Simulation summary

Sr$_{2}$MgIn$_{3}$ (space group Cm) | HSE | calculated electronic band gap 0.00 eV
ZrVB$_{4}$ (space group P6/mmm), m/n superlattice, m = 1, n = 1 | PBEsol+SOC | calculated electronic band gap 0.00 eV
PdF$_{4}$ (space group Fdd2) | HSE | calculated electronic band gap 2.98 eV
RbMgTlF$_{4}$ (space group I4mm), keeping the KMgTlF$_{4}$ lattice | HSE | calculated electronic band gap 5.26 eV
ordered InP$_{0.5}$As$_{0.5}$ (space group R3m) | r2SCAN+D3(BJ) | calculated electronic band gap 0.44 eV
Sc$_{3}$Ru$_{2}$Ni (space group P4/mmm) | HSE | calculated electronic band gap 0.00 eV
ordered Y$_{2}$Se$_{0.5}$S$_{2.5}$ (space group P$\bar{1}$) | HSE | calculated electronic band gap 2.50 eV
LaAuSb (space group P3m1) | GGA-PBEsol | calculated electronic band gap 0.00 eV